formula	space group	system	theory	result
Cs2WSBr5	I4mm	N on the S site, 1 in every 4 substituted	r2SCAN	cell length a 7.500 Å; lattice constant c 10.99 Å; average distance from the impurity site to its closest neighbour 1.678 Å; relative variation of the volume per atom -0.146 %
HfRh6SiP3	P-6	C substituting for P, 16.7% C	r2SCAN	cell length a 6.902 Å; lattice constant c 3.674 Å; mean dopant-site bond length (CN = 4) 2.073 Å; relative variation of the volume per atom -1.652 %
Pd3NiSe4	P42/m	-	r2SCAN	cell length a 6.718 Å; lattice constant c 6.878 Å
ordered NbWS2.5Te1.5	Cm	Cl on the S site (site 2 of 5), 1 in every 10 substituted	r²SCAN+D3(BJ)	cell length a 26.39 Å; b-axis lattice constant 3.372 Å; lattice constant c 5.791 Å; mean dopant-site bond length (CN = 3) 2.459 Å; relative variation of the volume per atom -1.248 %
TaB	Cmcm	Cl substituting for B, 25% Cl	r2SCAN	cell length a 3.320 Å; b-axis lattice constant 9.307 Å; lattice constant c 3.323 Å; mean dopant-site bond length (CN = 2) 2.259 Å; relative variation of the volume per atom 14.03 %
HfGa2	Cmmm	-	r2SCAN	cell length a 3.945 Å; b-axis lattice constant 12.76 Å; lattice constant c 4.091 Å; volumetric mass density 10.26 g cm⁻³; avg. NN distance rNN 2.738 Å; minimum nearest-neighbour distance 2.686 Å
BaAgSi	-	(11-20) slab, thickness: approx. 11 Å, indexing: ordered cell	PBEsol	cell length a 7.577 Å; b-axis lattice constant 9.729 Å; avg. NN distance rNN 2.765 Å; vertical height h between the lowest and highest atoms 8.798 Å
Mo5CuAl2	P-4m2	-	r2SCAN	cell length a 4.877 Å; lattice constant c 5.021 Å
Ti2PtPdIn2	P-6m2	Zn substituting for In (next to 3 Pd, 2 Pt and 6 Ti), 1 in 12	r2SCAN	cell length a 4.622 Å; lattice constant c 5.538 Å; mean dopant-site bond length (CN = 11) 2.792 Å; relative variation of the volume per atom -1.104 %
Rh7Sn	Fm-3m	Sb on the Sn site, 1 in every 4 substituted	r2SCAN	cell length a 7.720 Å; mean dopant-site bond length (CN = 12) 2.728 Å; relative variation of the volume per atom 0.080 %
monoclinic aluminium niobate	-	Cd on the Nb site, doped with 25% cadmium	r2SCAN	cell length a 12.23 Å; b-axis lattice constant 3.750 Å; lattice constant c 6.671 Å; mean dopant-site bond length (CN = 6) 2.279 Å; relative variation of the volume per atom 3.620 %
Pt4Cu3	I4/mmm	Ir on the Pt site (site 1 of 2), 1 in every 20 substituted	r2SCAN	cell length a 2.744 Å; lattice constant c 25.42 Å; mean dopant-site bond length (CN = 12) 2.705 Å; relative variation of the volume per atom -0.197 %